Calculated properties

Formula	Symmetry	Theory	Remark	Heat of formation [eV per atom]
ordered Zn0.6Hg0.4Se0.4Te0.6	Cm	r2SCAN	-	-0.47
ordered TaTe1.75S0.25	Pm	rev-vdW-DF2	-	-0.44
WTaN	P4/nmm	PBEsol	-	-0.84
Ti2NbTeSe5	Cm	SevenNet-0 (machine-learned potential)	doubtful: it includes the strain energy of another functional's geometry	-0.98